Simulation summary

With SCAN, we obtain for a neutral Sn-site vacancy (next to 5 S and 1 Se) in a sheet of TiSn₃S₇Se (36 atoms per supercell, pure elements as reference) (remark: doubtful: it includes the strain energy of another functional's geometry) a defect formation energy of 3.4 eV. Calculations on a neutral O-site vacancy (3-fold site) in Mn₂V₂O₇ in C2/m, no. 12 (33 atoms/cell) with LDA+U yield a computed ε(lowest unoccupied) − ε(highest occupied) of 0.025 eV. With PBEsol, we obtain for the (010) face of In₃AuSn in Cm, no. 8 (5.2 Å slab) a N(E) within ~0.2 eV of EF of 0.437 states/eV per atom. With SevenNet-l3i5 (machine-learned potential), we obtain for the (112̄0) face of 2H-GaSb (12.9 Å slab) a specific surface energy of 0.4 J/m2. Calculations on the (110) face of CrAu₄ in I4/m, no. 87 (13.9 Å slab) with PBE yield a total magnetic moment per atom of 0.8 μB per atom. Calculations on TaNbN₂ in P3̄m1, no. 164 with SevenNet-l3i5 (machine-learned potential) yield a formation enthalpy of -1.0 eV per atom. Calculations on the (100) surface of Hf2N2O in C2/m (11.1 Å film) with r2SCAN yield a VBM depth below vacuum of 4.9 eV. Calculations on the (001) surface of beta-SnF2 in P212121 (16.5 Å film) with PBEsol yield an average nearest-neighbor distance of 2.078 Å, a slab thickness between the outermost nuclei of 16.52 Å and a minimum interatomic distance of 2.073 Å. Calculations on InAlAs₂ in P3̄m1, no. 164 with WC yield a computed bandgap energy of 0.0 eV. Calculations on a Mo dopant on a Nb site in PNbS₄ in I4̄, no. 82 (site fraction 1/8) with PBE (remark: doubtful: the moment doesn't fit the electron count, so bands are partly filled on this k-mesh) yield a total magnetic moment per cell of 1.144 Bohr magnetons and a maximum site-projected spin moment of 0.569 Bohr magnetons. Calculations on a 2D sheet of W₂Mo₂Se₆TeS with r2SCAN (remark: doubtful) yield a CBM depth below vacuum of 3.9 eV. Calculations on the (001) face of Ba₂CuO₃ in Immm, no. 71 (13.0 Å slab) with PBEsol yield a WF of 1.7 eV.